Within HSE03, Be6ZnCdO8 (space group Imm2) (remark: doubtful: it includes the strain energy of another functional's geometry) is found to have an energy of mixing ΔE_mix (reference states: Be3ZnO4 and Be3CdO4, both in space group Amm2) of 16.58 meV atom⁻¹.